{"compound": "TaWCo9Cu", "space_group": "R3m", "system": "Zr substituting for Ta, 1 in 4", "method": "r²SCAN", "substitutional energy [eV]": 0.17}
{"compound": "MnAl", "space_group": "P4/mmm, no. 123", "system": "Hg substituting for Al, sublattice concentration 1/16", "method": "r²SCAN", "remark": "doubtful: it includes the strain energy of another functional's geometry", "substitutional energy [eV]": 1.70}
{"compound": "La3NTe3", "space_group": "C2/m, no. 12", "system": "C substituting for N, sublattice concentration 1/4", "method": "MACE-MPA-0 (machine-learned potential)", "substitutional energy [eV]": 3.36}
{"compound": "SrTa4O11", "space_group": "P6322, no. 182", "system": "C substituting for O (site 3 of 3), sublattice concentration 1/22", "method": "GGA-PBEsol", "substitutional energy [eV]": 8.81}
{"compound": "ilmenite-type ZnTiO3", "space_group": "R-3", "system": "As substituting for Zn, 1 in 8", "method": "SOGGA", "substitutional energy [eV]": 2.81}
{"compound": "reidite (ZrSiO4)", "space_group": "I41/a", "system": "Au substituting for Zr, 1 in 8", "method": "r2SCAN+D3(BJ)", "substitutional energy [eV]": 14.64}
{"compound": "corundum-type In2O3", "space_group": "R-3c", "system": "Au substituting for In, 1 in 12", "method": "AM05", "remark": "doubtful: it includes the strain energy of another functional's geometry", "substitutional energy [eV]": 5.40}
{"compound": "ordered Sn0.75Ge0.25O2", "space_group": "Pmmm, no. 47", "system": "P substituting for O (site 4 of 4), sublattice concentration 1/16", "method": "SevenNet-0+D3(BJ) (machine-learned potential)", "substitutional energy [eV]": 6.14}
{"compound": "rhombohedral LiNbO3", "space_group": "R3c, no. 161", "system": "Rh substituting for Nb, sublattice concentration 1/8", "method": "HSE", "remark": "doubtful: it includes the strain energy of another functional's geometry", "substitutional energy [eV]": 9.21}
{"compound": "Pd5AuAl6", "space_group": "P2/m, no. 10", "system": "Ag substituting for Pd (site 2 of 3), sublattice concentration 1/20", "method": "r2SCAN+SOC", "remark": "doubtful: it includes the strain energy of another functional's geometry", "substitutional energy [eV]": 1.73}
{"compound": "MgSc3N", "space_group": "P1, no. 1", "system": "S substituting for N (site 2 of 2), sublattice concentration 1/6", "method": "MACE-MPA-0 (machine-learned potential)", "substitutional energy [eV]": 0.69}
{"compound": "CsK2Br3", "space_group": "P-3m1", "system": "Se substituting for Br (next to 6 K), 1 in 12", "method": "GGA-PBEsol", "substitutional energy [eV]": 3.11}
{"compound": "Fe3Al", "space_group": "Fm-3m", "system": "Ta substituting for Fe (next to 8 Fe), 1 in 24", "method": "r2SCAN+rVV10", "remark": "doubtful: it includes the strain energy of another functional's geometry", "substitutional energy [eV]": 0.36}
{"compound": "Ge2Si5C5", "space_group": "P3m1, no. 156", "system": "Sn substituting for Si (site 3 of 5), sublattice concentration 1/20", "method": "r2SCAN+rVV10", "substitutional energy [eV]": 0.77}
{"compound": "ordered AgSn0.5Si0.5Te2", "space_group": "Fmm2, no. 42", "system": "Au substituting for Sn, sublattice concentration 1/4", "method": "DFT-LDA", "remark": "doubtful: it includes the strain energy of another functional's geometry", "substitutional energy [eV]": 0.84}
{"compound": "Cu2ZnSnSe3Te", "space_group": "Cm, no. 8", "system": "As substituting for Te, sublattice concentration 1/4", "method": "HSE", "substitutional energy [eV]": 1.11}
{"compound": "CuIn3As2Te2", "space_group": "P-4m2, no. 115", "system": "Mn substituting for Cu, sublattice concentration 1/4", "method": "HSE", "remark": "doubtful", "substitutional energy [eV]": 0.07}
{"compound": "HfWCr4", "space_group": "F-43m", "system": "Ti substituting for Cr, 1 in 16", "method": "HSE", "substitutional energy [eV]": -1.15}
{"compound": "HfSe3", "space_group": "P21/m", "system": "Rh substituting for Se (site 1 of 3), 1 in 24", "method": "HSE06+D3(BJ)", "remark": "doubtful: it includes the strain energy of another functional's geometry", "substitutional energy [eV]": 1.95}
{"compound": "Ti2Ni2Al", "space_group": "P4/mbm, no. 127", "system": "Cu substituting for Ni, sublattice concentration 1/12", "method": "r²SCAN", "substitutional energy [eV]": 0.60}
{"compound": "ZrRh5Si", "space_group": "P4/mmm, no. 123", "system": "Pd substituting for Rh (11-fold site), sublattice concentration 1/20", "method": "r2SCAN+rVV10", "remark": "doubtful: it includes the strain energy of another functional's geometry", "substitutional energy [eV]": -0.12}
{"compound": "FrTl3I4", "space_group": "Cmmm", "system": "In substituting for Tl (site 1 of 2), 1 in 12", "method": "vdW-DF2", "remark": "doubtful: it includes the strain energy of another functional's geometry", "substitutional energy [eV]": 0.20}
{"compound": "pyrite-type SnO2", "space_group": "Pa-3, no. 205", "system": "Rh substituting for Sn, sublattice concentration 1/16", "method": "PET-OMat-S (machine-learned potential)", "substitutional energy [eV]": 3.16}
{"compound": "wurtzite InAs", "space_group": "P63mc, no. 186", "system": "Ag substituting for In, sublattice concentration 1/18", "method": "PET-OMat-S (machine-learned potential)", "substitutional energy [eV]": 1.63}
{"compound": "BSe", "system": "Ga substituting for B in a sheet, 1 in 32", "method": "HSE", "remark": "doubtful: it includes the strain energy of another functional's geometry", "substitutional energy [eV]": 0.30}
{"compound": "Sc4SiS3", "space_group": "I4/mmm", "system": "P substituting for S (site 1 of 2), 1 in 12", "method": "r2SCAN+SOC", "remark": "doubtful: it includes the strain energy of another functional's geometry", "substitutional energy [eV]": 0.85}
{"compound": "Al7P3As4", "space_group": "R3m, no. 160", "system": "Si substituting for Al (site 2 of 7), sublattice concentration 1/21", "method": "HSE", "remark": "doubtful: it includes the strain energy of another functional's geometry", "substitutional energy [eV]": 2.36}
{"compound": "2H-MoTe2", "space_group": "P63/mmc", "system": "La substituting for Mo, 1 in 8", "method": "MACE-MPA-0 (machine-learned potential)", "remark": "doubtful: it includes the strain energy of another functional's geometry", "substitutional energy [eV]": 0.00}
{"compound": "Y3Pd2Cu", "space_group": "P-3m1, no. 164", "system": "Ag substituting for Pd (site 3 of 3), sublattice concentration 1/12", "method": "MACE-MPA-0 (machine-learned potential)", "substitutional energy [eV]": 1.10}
{"compound": "MgAl2O4", "space_group": "Cmcm, no. 63", "system": "Co substituting for Mg, sublattice concentration 1/6", "method": "r²SCAN", "substitutional energy [eV]": 3.99}
{"compound": "RhCo5Ni4", "space_group": "P1", "system": "Pd substituting for Ni (site 2 of 4), 1 in 12", "method": "PET-OMat-S (machine-learned potential)", "substitutional energy [eV]": 0.26}
{"compound": "Mo3Te4", "space_group": "R-3, no. 148", "system": "Hf substituting for Mo, sublattice concentration 1/12", "method": "DFT-LDA", "remark": "doubtful: it includes the strain energy of another functional's geometry", "substitutional energy [eV]": -0.25}